DFT results

compound & space group & theory & result \\
\hline
orthorhombic EuIrIn$_4$ & Pmma & r²SCAN & Eu 5d PDOS at E$_F$ (states/eV/Eu atom) 0.29; Eu 4f PDOS at E$_F$ (states/eV/Eu atom) 0.80; Ir 5d PDOS at E$_F$ (states/eV/Ir atom) 0.29; In 5s PDOS at E$_F$ (states/eV/In atom) 0.026; In 5p PDOS at E$_F$ (states/eV/In atom) 0.22 \\
Ca6P2NS & P21/c & r²SCAN & Ca 3d PDOS at E$_F$ (states/eV/Ca atom) 0.18; P 3p PDOS at E$_F$ (states/eV/P atom) 0.046; N 2p PDOS at E$_F$ (states/eV/N atom) 0.017; S 3p PDOS at E$_F$ (states/eV/S atom) 0.021 \\
V2WFe & P4/mmm & r²SCAN & V 3d PDOS at E$_F$ (states/eV/V atom) 0.68; W 5d PDOS at E$_F$ (states/eV/W atom) 0.40; Fe 3d PDOS at E$_F$ (states/eV/Fe atom) 0.34 \\
hexagonal Ca$_5$Ga$_2$Al$_3$Sn & P$\bar{6}$m2 & r²SCAN & Ca 3d PDOS at E$_F$ (states/eV/Ca atom) 0.29; Ga 4s PDOS at E$_F$ (states/eV/Ga atom) 0.031; Ga 4p PDOS at E$_F$ (states/eV/Ga atom) 0.48; Al 3p PDOS at E$_F$ (states/eV/Al atom) 0.26; Sn 5s PDOS at E$_F$ (states/eV/Sn atom) 0.014; Sn 5p PDOS at E$_F$ (states/eV/Sn atom) 0.46 \\
tetragonal BaAg$_2$Ga$_2$ & P4/nmm & r²SCAN & Ba 5d PDOS at E$_F$ (states/eV/Ba atom) 0.76; Ag 4d PDOS at E$_F$ (states/eV/Ag atom) 0.079; Ga 4s PDOS at E$_F$ (states/eV/Ga atom) 0.052; Ga 4p PDOS at E$_F$ (states/eV/Ga atom) 0.93 \\
monoclinic SmCH & C2/m & r²SCAN & Sm 5d PDOS at E$_F$ (states/eV/Sm atom) 0.42; C 2p PDOS at E$_F$ (states/eV/C atom) 0.18; H 1s PDOS at E$_F$ (states/eV/H atom) 0.012 \\
Y2Au4ZnSi3 & P-4m2 & r²SCAN & Y 4d PDOS at E$_F$ (states/eV/Y atom) 0.53; Au 5d PDOS at E$_F$ (states/eV/Au atom) 0.076; Zn 3d PDOS at E$_F$ (states/eV/Zn atom) 0.008; Si 3p PDOS at E$_F$ (states/eV/Si atom) 0.26 \\
monoclinic ordered Sr$_{0.5}$Ca$_{1.5}$Cu & C2/m & r²SCAN & Sr 4d PDOS at E$_F$ (states/eV/Sr atom) 0.86; Ca 3d PDOS at E$_F$ (states/eV/Ca atom) 0.57; Cu 3d PDOS at E$_F$ (states/eV/Cu atom) 0.056 \\